Computed values

compound & space group & theory & result \\
\hline
rhombohedral Na4NiPd3F12 & R3 & r2SCAN+U & mass per unit volume 4.41 g/cc; E_hull (compound itself excluded from the hull) 18 meV/atom \\
monoclinic NaSi2BO6 & C2 & r²SCAN & mass per unit volume 2.62 g/cc; atomisation energy per atom 6.14 eV/atom \\